DFT results

| formula | system | theory | remark | result |
|---|---|---|---|---|
| unsupported 6-cation-layer Hf0.5Zr0.5O2 (-111) slab cleaved from the monoclinic P21/c phase | plane-by-plane Hf–Zr alternation, no passivation, Ba_Hf ×1 and V_O ×1 per 44 Å², dopants in the outermost cation plane | r2SCAN+rVV10 | not checked against measurements | solution energy (taking up rock-salt BaO and giving off monoclinic HfO2) -1.121 eV per Ba; change on doping in the vacuum-level step (face near the dopants minus far face) -1.83 eV |
| unsupported 6-cation-layer ZrO2 (001) slab cleaved from the monoclinic P21/c phase | 2×1 surface cell, unpassivated surfaces, 1 Ba_Zr and 1 V_O per 54 Å² supercell, dopants in the central layers of the slab | r2SCAN+rVV10 | not checked against measurements; the doped film is only metastable | solution energy (taking up rock-salt BaO and giving off monoclinic ZrO2) 1.362 eV per Ba; magnitude of the change on doping in the vacuum-level step 0.63 eV |